DFT results

Q: What does SevenNet-l3i5 (machine-learned potential) give for yttrium gallium aluminum oxide (YGaAl6O12) [P1, triclinic]?
A: The E_form is -2.86 eV per atom.

Task: estimate the rev-vdW-DF2 result for InB2N3 [P-6m2, hexagonal].
Answer: E_form 0.97 eV per atom

Q: What does PBEsol give for erniggliite (Tl2As2SnS6)?
A: The E_form is -0.31 eV per atom.

Q: What does PBEsol give for AlGa3N2AsP [Cm]?
A: The E_form is -0.48 eV per atom.

Q: What does PBEsol give for lead titanium tin oxide (Pb2TiSnO6) [Amm2, orthorhombic]?
A: The E_form is -1.95 eV per atom.

Q: What does MACE-MPA-0 (machine-learned potential) give for Mn2Co3Pt3 [P-4m2]?
A: The E_form is -0.20 eV per atom.

Task: estimate the PW91 result for Ta2N [I41/amd] (remark: doubtful: it includes the strain energy of another functional's geometry).
Answer: E_form -0.97 eV per atom
In the lab, Ta2N (hexagonal L'3, P63/mmc) shows a formation enthalpy of -64.7 kcal/mol (298 K).

Q: What does revPBE give for magnesium zirconate [C2/m, monoclinic] (remark: doubtful: it includes the strain energy of another functional's geometry)?
A: The E_form is -2.81 eV per atom.

Q: What does PBEsol give for Hf2Ti3N5 [I4/mmm]?
A: The E_form is -1.93 eV per atom.

Task: estimate the r2SCAN+rVV10 result for ordered PbS0.5Se0.25Te0.25 [Pm, monoclinic].
Answer: E_form -0.60 eV per atom

Q: What does SevenNet-0+D3(BJ) (machine-learned potential) give for ordered InAs0.5Sb0.5 [Pmm2, orthorhombic]?
A: The E_form is -0.09 eV per atom.

Task: estimate the MACE-MPA-0 (machine-learned potential) result for ScInSi2O7 [C2/m, monoclinic].
Answer: E_form -2.87 eV per atom